With GGA-PBEsol, we obtain for intermetallic Hf2CoIn in P4/mmm, No. 123 a bulk modulus of 124 GPa. With LDA, we obtain for intermetallic VSn in P213, No. 198 a volume of 17.1 Å3/atom. With r²SCAN, we obtain for cesium rubidium silver telluride (CsRbAg6Te4) in C2/m, No. 12 a m_e* of 0.69 mₑ. With HSE, we obtain for intermetallic FePt3 in I4/mmm, No. 139 (-1.5% isotropic strain within the (001) plane) a calculated E_gap of 0.00 eV. With GGA-PBEsol, we obtain for wurtzite-derived Zn2PN3 (uniaxially strained by +2.4% along [100], zero transverse strain) a m_e* of 0.32 mₑ. Calculations on stannite Cu2ZnSiTe4 in I-42m (-1.5% biaxial strain in the (110) plane) with GGA-PBEsol yield a volume of 25.5 Å3/atom. With HSE, we obtain for elpasolite cesium sodium scandium chloride a calculated lowest direct band-gap energy E_dir of 5.564 eV. With GGA-PBEsol, we obtain for intermetallic CoCu4Al5 in C2/m, No. 12 a softest optical mode frequency at q = 0 (negative if unstable) of 96.38 cm^-1. With PET-OMAD-S (machine-learned potential), we obtain for Lu3Rh2Pt in P4/mmm (remark: without LO-TO splitting) a highest Γ-point phonon frequency of 145 cm^-1. Calculations on pyrolusite (manganese dioxide) (-0.75% isotropic strain within the (001) plane) with TASK yield a net magnetization of 0.00 μ_B/atom. Calculations on In6Sn6P2N in C2/m, No. 12 with GGA-PBEsol yield a DOS within ~0.4 eV of E_F of 0.400 states/eV per atom. Calculations on body-centered cubic zirconium with LDA yield a DOS within ~0.2 eV of E_F of 1.817 states/eV per atom and an average Fermi velocity of 4.074 10⁵ m/s. With PET-OMat-S (machine-learned potential), we obtain for Ti8Mn3Ag in P4/mmm an enthalpy of formation of -0.16 eV/atom. Calculations on La2S2Te in Immm, No. 71 with GGA-PBEsol yield an enthalpy of formation of -1.94 eV/atom. With r²SCAN, we obtain for Hg3Cd2Se2TeS2 in Pm, No. 6 (pressure: 4.5 GPa) a volume of 26.4 Å3/atom. Calculations on PdIn2Br4Cl2 in I4/mmm (-1.5% uniaxial strain along [001]) with r2SCAN-L yield a strain energy of 0.543 meV/atom and a σ (uniaxial, tension positive) of -0.272 GPa.